First-principles data

According to HSE06, Y₂CuS₂Te₂O₁₄ (space group P-1, no. 2) has a calculated occupied-unoccupied gap of 4.122 eV and a maximum local spin moment of 0.774 μB.